Formula; System; Functional; Remark; Result
amorphous SiO2 surface with OH at an areal density of 4.1 nm⁻²; "N atom (in NH2; bonded to 2 H, and to O of the surface; accepting an H bond from O) of reacted NH (turned into NH2 (with H from the slab, on O)), coverage 0.69 per nm²"; r²SCAN on r²SCAN+rVV10 geometries; "one small patch, and a learned potential made the glass; the surface is metastable, as it has a lower form; other products may be lower"; "Bader charge of N (ground state) -0.62 e; Bader charge of N (with the core hole, counting its charge) -0.78 e; adsorbate's gain of Bader electrons with the core hole (which overstates the charge transfer) 0.53"
β-Si3N4(0001) termination carrying 6.0 NH2 + 6.0 NH per nm²; "N atom (in H6HfN3; bonded to 2 H and Hf; accepting an H bond from N; one of 3 alike) of the adsorbed product of the step N-Hf(NH2)2(NEtMe)* + NH3 → N-Hf(NH2)3* + HNEtMe (earlier: Hf(NEtMe)4 binds at N-H and loses NEtMe as HNEtMe, then NH3 replaces the grafted group's NEtMe with NH2, releasing HNEtMe (twice)), coverage 0.67 per nm²"; r²SCAN on r²SCAN+rVV10 geometries; the product may have lower forms; "Bader charge of N (ground state) -1.43 e; Bader charge of N (with the core hole, counting its charge) -1.27 e; adsorbate's gain of Bader electrons with the core hole (which overstates the charge transfer) 0.19; range of the initial-state N 1s shifts over the like atoms (highest less lowest) 0.15 eV"
AlN; complex formed by the N self-interstitial and the N self-interstitial, charge 0; r²SCAN; -; "Bader charge of N (one atom 2.4 Å from the defect's centre, the lower in value of 2 sorts there) -2.36 e; Bader charge of N (one atom 2.4 Å from the defect's centre, the higher in value of 2 sorts there) -2.15 e; Bader charge of Al (one atom 2.4 Å from the defect's centre) 2.40 e; Bader charge of N (one atom 2.6 Å from the defect's centre) -2.35 e; Bader charge of Al (mean over 2 atoms 2.8 Å from the defect's centre) 2.41 e; Bader charge of N (one atom 2.9 Å from the defect's centre) -2.39 e"